According to PBE0-D3(BJ)//ωB97X-D3(BJ), the gas-phase dissociative electron attachment e⁻ + pyrrolidine → NC4H8 + H⁻ (remark: not checked against measurements) has a thermochemical threshold energy at 0 K of 3.08 eV.
At the PBE0-D3(BJ)//ωB97X-D3(BJ) level, the gas-phase dissociative ionization e⁻ + Ir(Me-amd)(CO)2 → Ir(CO)2 + Me-amd⁺ (rearranged) + 2 e⁻ (Me-amd: N,N'-dimethylacetamidinato) (remark: not checked against measurements) shows a thermochemical threshold energy at 0 K of 12.52 eV.